Simulation summary

Si-I (110), H-passivated thin film, t = 7.7 Å | PBEsol | slab thickness between the outermost non-H nuclei 5.735 Å | shortest distance between non-H atoms 2.345 Å
Li2PNO2 (space group Cmc21), Ge substituting for P, 1 in 6 | PBE (remark: doubtful: it includes the strain energy of another functional's geometry) | energy of substitution 4.47 eV
NiGe, (001) slab, film thickness ~9 Å | optB86b-vdW | work function φ 4.68 eV
HfSiO4 (space group No. 216), Ga_{Si} defect, 1/4 substitution | SevenNet-0 (machine-learned potential) | energy of substitution 4.88 eV
NbVMoO8 (space group Cm), F substituting for O (site 5 of 8), 6.25% F | PBE0 | calculated E_gap (HOMO-LUMO) 2.758 eV | net spin magnetisation per cell 1 μ_B | maximum local spin moment 0.670 μ_B
YScAl2O6 (space group No. 146) | r2SCAN+rVV10 (remark: doubtful) | harmonic mean of the directional hole effective masses 1.316 m_0
Al6SiGe (space group No. 187), Zn_{Ge} defect, dopant: Zn, 25% | PBE | N(E) within ~0.4 eV of E_F 0.425 states/eV per atom
MgO, (001) slab, ca. 8 Å thick, outermost magnesium exchanged for copper | PBE | calculated electronic band gap 0.00 eV
SnSiC2 (space group P3m1), neutral Sn vacancy (site 3 of 3), 36-atom cell | PBEsol | mean radial displacement of the defect's first coordination shell (positive outward) -0.029 Å | maximum host-atom displacement Δr_max 0.159 Å
PbSiGe2 (space group No. 115), Bi_{Ge} defect, 1/16 substitution | LDA | N(E) within ~0.4 eV of E_F 0.183 states/eV per atom
Ga4TeSeS2 (space group P3m1) | PBEsol+D3(BJ) | formation energy per atom -0.54 eV/atom
ThSe3 (space group No. 11) | LDA | formation energy per atom -1.33 eV/atom